DFT (r2SCAN) run on Ar-doped (10-11)[1-210] symmetric tilt GB in hcp Ru, most stable solute configuration, Γ = 1/0.66 atoms/nm² finished: distance between the argon solute and its closest ruthenium neighbor = 2.39 angstrom, Ar solute charge from Bader analysis = -0.14 e, Voronoi atomic volume of segregated Ar = 15.3 Å^3